Task: estimate the PBEsol result for Ag8SO3 (F-43m) (remark: doubtful: the cell and its end members may not have kept one structure).
Answer: energy of mixing ΔE_mix (reference states: Ag2O and Ag2S, both in space group Pn-3m) 26.69 meV/atom

Q: What does r2SCAN+D3(BJ)-ATM give for Ag8S3O (F-43m) (remark: doubtful: the cell and its end members may not have kept one structure)?
A: The energy of mixing ΔE_mix (reference states: Ag2O and Ag2S, both in space group Pn-3m) is 30.73 meV/atom.